Computed values

Within transition-state theory on rev-vdW-DF2//r²SCAN+rVV10, the reaction OH* + aniline → NHPh* + H2O on TiN(111) capped by 1 ML O in the next-layer N positions, with one in three O bearing H (surface cell area 0.93 nm², p = 10 Pa) (remark: this method missed its lab check on sticking probabilities) is found to have a base-10 logarithm of the per-site net rate in s⁻¹ at 150 °C, assuming no competing reactions of -31.3, a base-10 logarithm of the per-site net rate in s⁻¹ at 250 °C, assuming no competing reactions of -25.5, a base-10 logarithm of the per-site net rate in s⁻¹ at 350 °C, assuming no competing reactions of -21.6 and a base-10 logarithm of the per-site net rate in s⁻¹ at 450 °C, assuming no competing reactions of -18.7.